tetragonal N<sub>4</sub>OTi<sub>8</sub> (101) (space group No. 115), outermost layer half a layer of Ti, subsurface Ti<sub>2</sub>N | r2SCAN | work function: 3.05 eV
Ba2PtZn3 (space group Fmmm), (001) surface, ending in half a plane of Ba over 2 Zn | r2SCAN | work function: 2.00 eV
monoclinic OSc<sub>4</sub>Zr (001) (space group No. 15), outermost layer Sc, subsurface Sc and O | r2SCAN | work function: 2.87 eV
CaZnGe (space group P63/mmc), (0001) surface, ending in ZnGe over Ca | r2SCAN | work function: 5.09 eV